Simulation summary

B2 NiAl
functional: r2SCAN
Debye temperature ΘD from the average sound velocity: 542.1 K

hexagonal La2O2S in P-3m1
functional: PBEsol
remark: without LO-TO splitting
top zone-centre optical mode: 404 cm^-1